Y$_2$MgRhO$_6$ in P2$_1$/c, monoclinic / r2SCAN meta-GGA / second-order elastic constant C$_{44}$ 104 GPa / second-order elastic constant C$_{55}$ 69.6 GPa / second-order elastic constant C$_{66}$ 97.1 GPa / second-order elastic constant C$_{15}$ -1.2 GPa / second-order elastic constant C$_{25}$ -5.5 GPa / second-order elastic constant C$_{35}$ 8.6 GPa
Ba$_4$AgCuO$_6$ in Cmcm, orthorhombic / r2SCAN meta-GGA / r²SCAN energy gap without spin-orbit interaction 1.41 eV